Calculated properties

formula  space group  case  method  remark  result
amorphous phase of In-Ga-Zn-O with 2:1:1 cation stoichiometry  -  In atom (bonded to 5 O; 2.59 Å from the defect) at interstitial H (charge +1; as a hydroxyl; nearest metals Zn at 2.6 Å, In at 2.6 Å, In at 2.6 Å, Zn at 3.0 Å and Ga at 3.0 Å)  r²SCAN  such values missed their lab check, which had only other elements; a learned potential made the glass; the sign means little, as η is near 1  ¹¹⁵In NQCC (C_Q) -131 MHz; η (EFG) 0.92
clean Ru(0001) single-crystal surface  -  ordered monolayer of the phosphonic acid C11H25O3P (R-PO(OH)2 → RPO3H* + ½ H2, R = undecyl), packing density 3.17 molecules/nm², 1 per supercell  BEEF-vdW on rev-vdW-DF2 geometries  not checked against measurements  energy of reaction per attached molecule starting from the unfunctionalised substrate and the gas (negative if downhill) -2.05 eV; work function of the surface without the monolayer 5.23 eV
polar orthorhombic (Pca21) Hf₀.₅Zr₀.₅O₂ with Ba on 6.25% of the cation sites and Ta on 12.5% of the cation sites  -  stress-free, one Hf₁₃Zr₁₃Ta₄Ba₂O₆₄ SQS, monodomain, 1 = long axis, 3 = polarization direction with fluorite as the nonpolar reference  r2SCAN+rVV10  not checked against measurements  e33 -1.49 C m⁻²; e31 -2.18 C m⁻²; e32 -2.12 C m⁻²; e15 -0.32 C m⁻²; e24 0.59 C m⁻²
the reaction Ti(CH3CH(CH3)OH)(NH)* → Ti(NH)* + CH3CH(CH3)OH* on N/Ti-terminated TiN(100)  -  -  harmonic transition-state theory on rev-vdW-DF2  this method missed its lab check on barriers  log₁₀ of the forward rate constant kf (s⁻¹) at 200 °C 3.4; log₁₀ of the forward rate constant kf (s⁻¹) at 300 °C 5.2; log₁₀ of the forward rate constant kf (s⁻¹) at 400 °C 6.4; log10 kb (s⁻¹ per site, unit coverages) at 300 °C 10.8
pair of neutral Ga and Se atoms in vacuum  -  spin-polarized (unrestricted), lowest state found  scalar-relativistic r2SCAN  -  ⟨S²⟩ at 1.2 Å 0.75; ⟨S²⟩ at 1.3 Å 0.75; ⟨S²⟩ at 1.4 Å 0.75; ⟨S²⟩ at 1.5 Å 0.75; ⟨S²⟩ at 1.6 Å 0.75; ⟨S²⟩ at 1.8 Å 0.76
Co(0001) surface with an adatom  -  reaction CoCl2(CO)2* → CoCl2(CO)2(g) at the added Co atom (originally bonded to 3 Co), simulation cell with a 1.31 nm² cross-section parallel to the surface  r2SCAN+rVV10  not checked against measurements; a state may be metastable; another spin state is close in energy  energy to desorb the etch product 4.52 eV
an isolated pair of neutral Rb and Y atoms  -  lowest electronic state found, positive if the Y end is positive  scalar-relativistic r2SCAN  -  μ at 0.7 Å separation -1.65 D; μ at 0.8 Å separation -1.81 D; μ at 0.9 Å separation -0.68 D; μ at 1 Å separation -0.77 D; μ at 1.1 Å separation -0.42 D; μ at 1.2 Å separation -0.55 D
Mo  Im3̄m  stretched equally in all directions within (100), thickness unconstrained  PBEsol  -  mean in-plane true stress σ∥ (biaxial ε = 0.8%) 4.29 GPa; mean in-plane true stress σ∥ (biaxial ε = 2%) 10.3 GPa; mean in-plane true stress σ∥ (biaxial ε = 4%) 18.8 GPa; mean in-plane true stress σ∥ (biaxial ε = 6%) 25.6 GPa; mean in-plane true stress σ∥ (biaxial ε = 8%) 29.1 GPa; mean in-plane true stress σ∥ (biaxial ε = 9%) 29.1 GPa
bare monoclinic HfO2(-111)  -  reaction Hf* + CH3COOH(g) → Hf(CH3COO)* + H* (on O) at a top Hf atom (originally bonded to 6 O), 1.31 nm² cell  RPBE//r2SCAN+rVV10  not checked against measurements  reaction energy for uptake of the ligand -1.58 eV
amorphous In-Ga-Zn oxide (In:Ga:Zn = 1:2:1)  -  O atom (bonded to 2 In, 1 Ga and 1 Zn; 2.76 Å from the defect) at interstitial H (charge -1; as H on metal; nearest metals Zn at 1.7 Å, Ga at 1.9 Å, Zn at 2.6 Å, Ga at 2.9 Å and In at 3.0 Å)  r²SCAN  such values missed their lab check; a learned potential made the glass; usually not the lowest form at this charge; includes a lasting rearrangement of the glass  C_Q(¹⁷O) -2.12 MHz; η (EFG) 0.76
SiH(OH)₂-NHSiH₃ + H₃PO₄ reaction in water (Si–N bond breaking, silicon nitride cluster model)  -  1 M etchant, 3 more waters treated explicitly, associative channel, distinct from the lowest-lying path found  ωB97M-V/C-PCM//B3LYP-D4  this method missed its lab check; ωB97M-V's Si-N barriers are far below those from measured etch rates  Gibbs free energy barrier at 25 °C (largest rise from the reactants or any preceding minimum) 54.6 kJ/mol
O vacancy with added H near the amorphous HfO₂/amorphous InGaZn₄O₇ interface  -  6.7 angstroms inside the InGaZn₄O₇ (amorphous) from interface 1  r²SCAN  one site in one model; a lower structure may be missing; the passivant doesn't stay bonded at the defect; includes a wider rearrangement of the stack; its depth differs with its charge; not checked against measurements  E_bind of H (isolated-atom reference, positive = stable against loss of the atom), EF at the amorphous InGaZn₄O₇ VBM 4.16 eV; H binding energy with EF at midgap of a-InGaZn₄O₇ (free-atom reference, positive = bound) 3.50 eV; dissociation energy for release of a free H atom, EF = E_CBM of a-InGaZn₄O₇ 2.84 eV
the gas-phase dissociative ionization e⁻ + TaCl4(OH) → TaCl4 + OH⁺ + 2 e⁻  -  -  PBE0-D3(BJ)//ωB97X-D3(BJ)  not checked against measurements  thermochemical threshold at 0 K 17.23 eV
gaseous methylgallium (GaMe)  -  Ga atom (bonded to C), isolated molecule  r2SCAN ΔSCF on r2SCAN+rVV10 geometries  its lab check passed, but lacked some of these elements  Ga 2p3/2 binding energy shift relative to Ga bonded to 3 C in gas-phase trimethylgallium 1.19 eV; initial-state part of the Ga 2p3/2 shift (relative to Ga bonded to 3 C in gaseous GaMe3) 0.41 eV; final-state (screening) part of the Ga 2p3/2 shift (relative to Ga bonded to 3 C in gaseous GaMe3) 0.78 eV
hydroxyl-terminated monoclinic-phase ZrO₂(1̄11) carrying 4.5 bridging OH groups per nm²  -  etch step *Zr + *OH + HF(g) + HF(g) → *Zr-F + HF(g) + H2O(g) (HF turning OH into H2O, with a second HF as the proton's relay), simulation cell with a 1.33 nm² cross-section parallel to the surface  r2SCAN+rVV10  -  bond length of the newly formed Zr–F bond in the product state 1.98 Å
Si₂N₂O  Cmc2₁  H–Al defect pair (Hᵢ–Al_Si), charge -1, spin 1/2, about C1 symmetry, nucleus: Si with 1 O at 1.64 Å and 3 N at 1.68 to 1.74 Å, 3.1 Å from the atom with the most spin  HSE06  this charge is never the stable one; the isotropic part lacks core polarization  smallest-magnitude principal value of the ²⁹Si hyperfine tensor 0.19 MHz; intermediate-magnitude principal value of the ²⁹Si hyperfine tensor 1.66 MHz; silicon-29 hyperfine interaction along the principal axis of strongest coupling 1.98 MHz
amorphous Al2O3 with 7.2 OH per nm²  -  I atom (bonded to Si; accepting an H bond from O; one of 3 alike) of intact adsorbed SiI4, coverage 0.90 per nm²  PBEsol ΔSCF on r2SCAN+rVV10 geometries  its lab check passed, but had no case like this; one small patch, and a learned potential made the glass; the surface is metastable, as it has a lower form; at best metastable, as a reacted form is lower  I 3d5/2 core-electron binding energy (CEBE) from the adsorbate-free substrate's vacuum level on a scale anchored to one measured line 624.40 eV
metathesis reaction PtCl₂(CO)₂(g) + SiH₃N(CH₃)₂(g) → Pt(N(CH₃)₂)Cl(CO)₂(g) + SiH₃Cl(g)  -  -  transition-state theory with Eckart tunneling on PW6B95-D3(BJ)//ωB97X-D3(BJ)  not checked against measurements  log10 of the bimolecular rate constant in cm³/(molecule·s) at 100 °C (high-pressure limit) -23.7; log10 of the bimolecular rate constant in cm³/(molecule·s) at 200 °C (high-pressure limit) -22.2; log10 of the bimolecular rate constant in cm³/(molecule·s) at 300 °C (high-pressure limit) -21.2; log10 of the bimolecular rate constant in cm³/(molecule·s) at 400 °C (high-pressure limit) -20.5
low-density a-InGaZnO₄ model with ρ = 5.24 g·cm⁻³  -  O atom (bonded to 1 In, 1 Ga and 1 Zn; 2.89 Å from the defect) at interstitial H (charge -1; as H on metal; nearest metals In at 1.9 Å, In at 2.1 Å, Ga at 3.1 Å, Ga at 3.1 Å and Zn at 3.4 Å)  r²SCAN  not checked against measurements; a learned potential made the glass; usually not the lowest form at this charge; without the cell's charged background, about 0.2 eV higher per unit of positive charge; with the core hole its sign may differ  initial-state chemical shift of the O 1s binding energy from its mean in the defect-free film -0.16 eV; defect-induced initial-state shift in the O 1s binding energy of the same atom -0.18 eV
NH₂(ads) → NH(ads) + H(ads) on Al₃Sc(111) with mixed Al/Sc termination  -  -  optB88-vdW//rev-vdW-DF2  not checked against measurements  reaction energy with each species adsorbed separately -0.65 eV
MgO  -  Gd-on-Mg substitution (GdMg), [defect] = 1×10²⁰ cm⁻³, q = +1, ignoring scattering from mobile carriers  HSE06 (partly with r2SCAN force constants) + T-matrix and Boltzmann transport  the same calculation in r2SCAN missed its lab check on dopants that give free carriers  mean rate of pure mass-difference scattering of phonons by defects at 2 THz 5.7 ns⁻¹; mean rate of pure mass-difference scattering of phonons by defects at 3 THz 150 ns⁻¹; mean rate of pure mass-difference scattering of phonons by defects at 4 THz 340 ns⁻¹; mean rate of pure mass-difference scattering of phonons by defects at 6 THz 53 ns⁻¹; mean rate of pure mass-difference scattering of phonons by defects at 8 THz 27 ns⁻¹; mean rate of pure mass-difference scattering of phonons by defects at 12 THz 22 ns⁻¹
M-phase (P21/c) Hf₀.₅Zr₀.₅O₂ (111) film with 8 layers of metal ions and vacuum on both sides  -  Hf/Zr alternating plane by plane, after adsorption of 4 H₂O per side per 49 Å² cell  one-shot HSE06 on r2SCAN+rVV10 orbitals and geometries  the same calculation in r2SCAN+rVV10 missed its lab check  surface formation energy (mean of both faces, relative to the crystal and free H2O at 0 K) -0.07 J m⁻²; ΔE per adsorbed H₂O with respect to the clean film (negative when adsorption is favored) -1.041 eV
beta-Ga₂O₃  C2/m  Ge–C defect pair (GeGa–CO), charge -1, on the O site with 4 Ga at 1.87 to 2.07 Å and the Ga site with 4 O at 1.84 to 1.87 Å, atom: Ge with 3 O at 1.81 to 1.83 Å and 1 C at 1.82 Å, part of the defect  PBEsol ΔSCF on r2SCAN geometries  such values missed their lab check  ΔEB(Ge 2p) relative to Ge_Ga (q = +1) -1.75 eV
gaseous WCl2Br2  -  name: dibromodichlorotungsten  CCSD(T)//ωB97X-D3(BJ)  not checked against measurements  VIE 8.08 eV; AIE 7.95 eV; EA_v 1.68 eV; EA (adiabatic) 2.33 eV; negative-ion vertical detachment energy 2.84 eV